DFT results

Q: What does BLYP give for HT-LiCoO₂ ((112̄0)-plane biaxial strain: -0.5%)?
A: The min. optical phonon freq. at Γ (imag. as negative) is 201.6 cm-1.

Task: estimate the HSE06 result for Cs2LiInCl4 (P4mm).
Answer: computed band gap 3.79 eV

Task: estimate the PBE result for orthorhombic sodium bromide (NaBr) (Cmcm).
Answer: electron effective mass m* 0.33 mₑ

Q: What does PBEsol give for c-BN?
A: The computed band gap is 4.28 eV.
When it is measured, the band gap is 6.5 eV (cubic, 300 K).

Task: estimate the PBE result for hexagonal close-packed Tl.
Answer: mass per unit volume 10.91 g/cm^3
Experiment gives it a density of 11.85 g/cm³ (α, hexagonal, 293 K).

Task: estimate the r2SCAN result for HfVNb2N4 (P2/m) (+1.6% biaxial strain in the (100) plane).
Answer: computed band gap 0.00 eV

Task: estimate the r2SCAN result for orthorhombic indium aluminum arsenide (InAl₂As₃) (Imm2).
Answer: atomic volume 24.6 Å³/atom

Q: What does SevenNet-0 (machine-learned potential) give for a 2D slab of tantalum sulfide (TaS₂) (strained +1% along both in-plane axes) (remark: without LO-TO splitting)?
A: The highest optical phonon frequency at Γ is 343 cm-1.

Task: estimate the PBEsol result for trigonal gallium aluminum nitride (GaAl₅N₆) (P3m1).
Answer: mass per unit volume 3.764 g/cm^3, mean distance to the closest neighbouring atom 1.899 Å, cell parameter a 3.124 Å, cell length c 15.06 Å and average nearest-neighbor distance at the 4-coordinate Ga site 1.933 Å

Task: estimate the r2SCAN+rVV10 result for a 2D slab of iridium oxide (IrO₂).
Answer: computed band gap 0.00 eV

Q: What does PBE give for orthorhombic ZnGeN₂ ((001)-plane biaxial strain: +1%)?
A: The electron effective mass m* is 0.16 mₑ.

Q: What does PET-OMAD-S+D3(BJ) (machine-learned potential) give for tetragonal AlBN₂ (P4̄m2) ((100)-plane biaxial strain: +2%)?
A: The atomic volume is 8.2 Å³/atom.

Q: What does PBEsol give for tetragonal ordered ZnS₀.₂₅Se₀.₂₅Te₀.₅ (P4̄2m)?
A: The min. optical phonon freq. at Γ (imag. as negative) is 62.36 cm-1.

Task: estimate the TPSS result for orthorhombic Hf₂CSi (Pmmn) (pressure: 3 GPa).
Answer: near-Fermi-level density of states (DOS, window half-width ≈ 0.2 eV) 0.247 states/eV per atom

Task: estimate the GFN1-xTB (tight binding) result for trigonal Ge₃C (P3m1).
Answer: atomic volume 18.4 Å³/atom

Q: What does PBE give for trigonal Sn₂CGe (P3m1) (-1% strain applied along the [0001] axis)?
A: The computed band gap is 0.00 eV.